Formula	Case	Functional	Remark	Shortest Ge-Ge bond distance [Å]	Largest bonded Ge–Ge distance [Å]	Ge–N bond length to the adsorbate [Å]
bare Ge(100), with buckled dimers (p(2×2))	surface Ge atom (bonded to 3 Ge, and to N of the adsorbate; 0.5 Å below the adsorbate-free surface's top heavy atom; one of 2 alike) beside the adsorbed product of the step Hf(NMe2)3* → Hf(NMe2)2* + NMe2* (earlier: Hf(NMe2)4 dissociates at its bond to NMe2), coverage 0.78 per nm²	r2SCAN+rVV10	the product may have lower forms	2.45	2.51	1.88